Simulation summary

Task: estimate the PBE result for Ni$_{3}$SnBi intermetallic in No. 187.
Answer: electronic DOS in a window of about ±0.2 eV centered on the Fermi energy 0.614 states/eV per atom

Q: What does revPBE give for SbTe$_{4}$ in No. 124 (remark: doubtful)?
A: The electronic DOS in a window of about ±0.2 eV centered on the Fermi energy is 0.357 states/eV per atom.

Task: estimate the PW91+SOC result for Hf$_{3}$Cu$_{4}$Ge$_{2}$ (hafnium copper germanide) in No. 189.
Answer: electronic DOS in a window of about ±0.2 eV centered on the Fermi energy 0.327 states/eV per atom

Q: What does PBEsol give for TaNb$_{3}$CN$_{3}$ in No. 25 (+0.5% uniaxial deformation along [001])?
A: The electronic DOS in a window of about ±0.2 eV centered on the Fermi energy is 0.374 states/eV per atom, the total energy per atom referenced to zero strain is 0.375 meV per atom and the longitudinal stress in uniaxial tension (+) or compression (−) is 2.306 GPa.